Computed values

1. amorphous SiO2 with 4.1 OH per nm², Si atom (in SiH2; bonded to 2 H, and to O and Si of the surface) of reacted SiH2 (inserted into a surface Si-O bond), coverage 0.69 per nm²: r2SCAN ΔSCF on r2SCAN+rVV10 geometries (remark: not checked against measurements; one small patch, and a learned potential made the glass; the surface is metastable, as it has a lower form; other products may be lower) Si 2p3/2 core-level shift with respect to Si bound to 2 H atoms in gaseous SiH2 -1.22 eV, Si 2p3/2 initial-state shift vs. Si bound to 2 H in SiH2(g) 0.55 eV, final-state contribution to the Si 2p3/2 core-level shift relative to Si bonded to 2 H in gas-phase SiH2 -1.77 eV
2. bare α-Al2O3(0001), Si atom (in C2H6FSi; bonded to F and 2 C, and to O of the surface) of reacted SiMe3F (split into C2H6FSi (on Al and O) and CH3 (on Al)), coverage 0.73 per nm²: HSE06 ΔSCF on r2SCAN+rVV10 geometries (remark: not checked against measurements; other products may be lower) core-level Si 2p3/2 binding-energy shift (relative to Si bonded to F and 3 C in gaseous SiMe3F) 0.63 eV
3. Si(100)(2×1) with 0.5 ML NH2 and 0.5 ML H paired on each dimer, with NH2 confined to one side of the row, Si atom (bonded to H and 3 Cl, and to N of the surface) of intact adsorbed SiHCl3, 0.85 nm⁻² coverage: PBEsol ΔSCF on r2SCAN+rVV10 geometries (remark: not checked against measurements) Si 2p3/2 XPS peak shift on the binding-energy scale (zero at Si bonded to H and 3 Cl in gas-phase SiHCl3) -2.93 eV
4. Ru(0001), with a quarter layer of O in hcp hollows (2×2), Si atom (in HISi; bonded to H and I, and to O and Ru of the surface) of reacted SiH2I2 (split into HISi (on O and Ru), H (on Ru) and I (on Ru)), coverage 0.99 per nm²: PBEsol ΔSCF on r2SCAN+rVV10 geometries (remark: not checked against measurements; other products may be lower) Si 2p3/2 core-level shift relative to Si bonded to 2 H and 2 I in gas-phase SiH2I2 after adding the work function of the adsorbate-free surface -2.57 eV